MACE-MPA-0 (machine-learned potential) predicts that Y2CuAgSe4 (space group No. 8) has a formation energy from the elements of -1.21 eV per atom.
r²SCAN+D3(BJ)-ATM predicts that Ca2LaNbO6 (space group No. 12) has a formation energy from the elements of -3.29 eV per atom.
MS-PBEl predicts that TaAlF6 (space group Fm-3m) has a formation energy from the elements of -2.59 eV per atom.
MACE-MPA-0 (machine-learned potential) predicts that Ir5RhSi4 (space group C2/m) has a formation energy from the elements of -0.63 eV per atom.
LAK gives calcium bromide (space group No. 225) a formation energy from the elements of -2.37 eV per atom. In experiments on CaBr2 (Pnnm), the formation enthalpy is -682.8 kJ/mol.
N12 gives Hf6CdAg5 (space group No. 35) a formation energy from the elements of -0.07 eV per atom.
HSE06 gives Zr6Ta3IrRh2 (space group Cmmm) a formation energy from the elements of -0.47 eV per atom.
rev-vdW-DF2 predicts that Ga2TeS4 (space group No. 12) has a formation energy from the elements of -0.56 eV per atom.
r²SCAN+rVV10 predicts that OsIr7 (space group No. 225) has a formation energy from the elements of 0.02 eV per atom.
PET-MAD-S 1.6 (machine-learned potential) predicts that ZnSnBi2 (space group No. 160) has a formation energy from the elements of 0.05 eV per atom.
r²SCAN-L predicts that VGaRu2 (space group No. 123) has a formation energy from the elements of -0.40 eV per atom.
PET-OMat-S+D3(BJ) (machine-learned potential) gives WMoSe2S2 (space group P1) a formation energy from the elements of -0.80 eV per atom.
LAK predicts that Hf4N (space group No. 221) has a formation energy from the elements of -0.72 eV per atom.
SCAN+rVV10 gives MgSc2Ir (space group No. 123) a formation energy from the elements of -0.65 eV per atom.
HSE06 gives Sc2Ru3In (space group No. 65) a formation energy from the elements of -0.53 eV per atom.
HSE06 gives La3CdAl3Ge2 (space group No. 189) a formation energy from the elements of -0.63 eV per atom.
r²SCAN+rVV10 predicts that SnHg4Se4Te (space group No. 160) has a formation energy from the elements of -0.20 eV per atom.
MACE-MPA-0 (machine-learned potential) predicts that Li6NCl3 (space group No. 164) has a formation energy from the elements of -1.31 eV per atom.
PBEsol gives In2Al2PSb2As (space group No. 5) a formation energy from the elements of -0.20 eV per atom.
HSE06 gives InAlBi2 (space group No. 59) a formation energy from the elements of 0.10 eV per atom.
WC predicts that Lu4S4TeSe (space group No. 12) has a formation energy from the elements of -1.97 eV per atom.
PBEsol predicts that Sn3C3Si2 (space group P3m1) has a formation energy from the elements of 0.74 eV per atom.
HSE06 gives W2MoRu (space group No. 225) a formation energy from the elements of 0.19 eV per atom.
LAK gives Ta2GaC (space group No. 166) a formation energy from the elements of -0.44 eV per atom.